compound, symmetry, system, method, remark, result
third transition state in the aqueous cleavage of the Ge-O bond of GeF3-OSiH3 (a cluster model of SiGe's oxide) by HF, -, "3 further explicit waters, etchant at 1 mol/L, associative path; at this point: H transfer", ωB97M-V/SMD//B3LYP-D4, -, WBI of the Ge–O bond to the leaving group 0.48; intrinsic atomic orbital (IAO) charge on the Ge center 1.86 e; IAO charge on the leaving O -0.88 e
Mo-Al compound MoAl12, Im-3, -, rev-vdW-DF2, -, V/N 16.7 A^3/atom
zinc-blende BP, -, "Ta substituting for B, charge q = 0, 2S = 2", DFT-PBEsol, "from a small supercell, whose images affect the defect strongly", radial distance R of the 4 nearest P atoms from Ta 2.29 angstrom; Ta–P bond-stretching stiffness for each of the 4 P atoms closest to Ta 18.4 eV/Å²
Ga2O3 in the amorphous state, -, "H atom (neighbours Ga at 1.72 Å (which has 4 O), Ga at 1.78 Å (4 O); nearest O at 2.48 and 2.53 Å) at an O vacancy holding one H (charge -1; as H on metal; the missing O was bonded to 3 Ga; nearest metals Ga at 1.8 Å, Ga at 1.9 Å, Ga at 2.4 Å, Ga at 3.3 Å and Ga at 3.6 Å)", LAK on r2SCAN geometries, "such values missed their lab check, which had only other elements; a learned potential made the glass; metals trap two of the electrons, and in HSE06 such forms are almost never as stable as charge +1", C_Q(²H) 0.082 MHz; quadrupolar asymmetry 0.05
"(Zn, Zr)-codoped w-Al0.75Sc0.25N with Zn on 4.17% and Zr on 4.17% of cation sites", -, "σ = 0, monodomain, single SQS configuration, Al32Sc12Zr2Zn2N48", r2SCAN+rVV10, not checked against measurements, "e33 piezoelectric coefficient 2.37 C m⁻²; e31 piezoelectric coefficient -0.71 C m⁻²; e15 piezoelectric coefficient -0.30 C m⁻²; e31,f piezoelectric coefficient of a substrate-clamped film -2.07 C m⁻²"
amorphous Al2O3 surface with an OH density of 7.2 nm⁻², -, "reaction O-H* + Hf(NMe2)4 → O-Hf(NMe2)3* + HNMe2 (Hf(NMe2)4 = tetrakis(dimethylamido)hafnium) at a full inhibitor layer of ethanol (bound by EtOH + OH* → C2H5O* + H2O; 5.4 per nm²), less one molecule per cell,, 1.11 nm² supercell, gas pressure 10 Pa", transition-state theory on optB88-vdW//r2SCAN+rVV10, "not checked against measurements; from a constrained structure, not a true saddle; one patch of a glass that a learned potential made; the slab has a lower form; with estimated vibrations", "log10 of the net turnover frequency in s⁻¹ at 150 °C, neglecting competing reactions -9.2; log10 of the net turnover frequency in s⁻¹ at 250 °C, neglecting competing reactions -8.5; log10 of the net turnover frequency in s⁻¹ at 350 °C, neglecting competing reactions -8.0"
an adlayer of OH on Rh(111), -, 1.01 nm² cell, rev-vdW-DF2, lies above a mixture of thinner and denser layers in rev-vdW-DF2, "mean formation energy per adsorbate at 6.0 per nm², against H2O(g) and H2(g) -0.04 eV; mean formation energy per adsorbate at 9.9 per nm², against H2O(g) and H2(g) 0.01 eV; mean formation energy per adsorbate at 14.9 per nm², against H2O(g) and H2(g) 0.31 eV"
amorphous In-Ga-Zn-O (In:Ga:Zn = 2:1:1), -, "O atom (bonded to 4 In at 2.10 to 2.25 Å), pristine, quenched model 7", DFT (r2SCAN), such values missed their lab check; a learned potential made the glass, nuclear quadrupole coupling constant C_Q of ¹⁷O -1.04 MHz; quadrupolar asymmetry 0.58
gas-phase dissociative electron attachment e⁻ + Sn(iPr)(NMe2)3 → Sn(iPr)(NMe2)2⁻ + NMe2, -, -, r2SCAN-D4//ωB97X-D3(BJ), not checked against measurements, thermochemical threshold at 0 K 0.21 eV
tungsten silicide (WSi2), -, "step along [3-31] on the (110) surface, C11b structure, unreconstructed, one layer high, from the vicinal (4 3 -3) surface with terraces 7.9 Å wide", r2SCAN+rVV10 on rescaled PBEsol geometries, this method missed its lab check, energy to form one repeat length of step edge 1057 meV; formation energy per unit length of step edge 134.7 meV/Å
one oxygen atom adsorbed on a graphene sheet, -, -, DFT-PBEsol, not checked against measurements, "adatom adsorption energy, E_ads = E(slab+atom) − E(slab) − E(atom) -2.579 eV"
(100) boundary between ferroelectric domains with polarizations 180° apart in tetragonal BaTiO3, -, at -2% biaxial strain perpendicular to the polar axis, LDA on r2SCAN+rVV10 geometries, not checked against measurements; may not be converged with the cell's length, domain-wall migration barrier per unit area 116.4 mJ/m²
"a-InGaZnO4 (low density, 5.24 g/cc)", -, "Zn atom (neighbours O at 1.97, 1.97 and 2.02 Å; H at 1.64 Å; nearest metal Zn at 3.10 Å; 1.64 Å from the defect) at interstitial H (charge -1; as H on metal; nearest metals Zn at 1.6 Å, In at 2.0 Å, Ga at 2.9 Å, Ga at 3.1 Å and In at 3.3 Å)", HSE06 on r2SCAN geometries, such values missed their lab check; a learned potential made the glass; usually not the lowest form at this charge, nuclear quadrupole coupling constant C_Q of ⁶⁷Zn 9.6 MHz; quadrupolar asymmetry 0.25
C at the Se position paired with a vacancy of Se across the layer in a free-standing 2H-WSe2 monolayer, -, -, hybrid DFT (HSE06), not checked against measurements, Eb for neutral defects (positive = bound) 1.31 eV
monoclinic HfO2, P2_1/c, "As substituting for Hf, charge 0, spin 1/2, about C1 symmetry, nucleus: O with 3 Hf at 2.13 to 2.23 Å and 1 As at 2.28 Å, 2.28 Å from the atom with the most spin", PBEsol on HSE06 geometries, this charge is never the stable one, isotropic ¹⁷O hyperfine constant A_iso -29.4 MHz; ¹⁷O axial hyperfine parameter b with A∥ = a + 2b -18.2 MHz; ¹⁷O quadrupole coupling constant -2.27 MHz; net spin within the atom's Voronoi cell 0.122 electrons
B-Nb2O5, C2/c, Ca substituting for Nb, DD-RSH-CAM, this charge state isn't settled, "shortest Ca–O separation, defect charge -1 2.14 angstrom; Δr(Ca) from the lattice site, q = -1 0.31 angstrom; shortest Ca–O separation, defect charge -2 2.18 angstrom; Δr(Ca) from the lattice site, q = -2 0.17 angstrom; shortest Ca–O separation, defect charge -3 2.16 angstrom; Δr(Ca) from the lattice site, q = -3 0.10 angstrom"